formula	symmetry	case	theory	remark	result
hexagonal La2O3	P-3m1	Ga on La's site	HSE06 hybrid DFT	r2SCAN misplaces the host's 4f levels; the host's gap may be too narrow	transition level above valence band (0/-2) 4.04 eV; transition level below conduction band (0/-2) 1.19 eV
InAlP2	P-4m2	interstitial B	HSE06 hybrid DFT	a lower state may be missing; this method missed its lab check	transition level above valence band (+3/+1) 0.45 eV; transition level below conduction band (+3/+1) 1.82 eV
zinc blende carborundum	-	silver on the silicon site, net spin 2 μB at charge +1 and 3 μB at charge 0	DD-r2SCAN	-	transition level above valence band (+1/0) 0.50 eV; transition level below conduction band (+1/0) 2.10 eV
wurtzite beryllium monoxide	-	lithium on the beryllium site, net spin 2 μB at charge +1 and 1 μB at charge 0	DD-r2SCAN	-	transition level above valence band (+1/0) 1.23 eV; transition level below conduction band (+1/0) 10.49 eV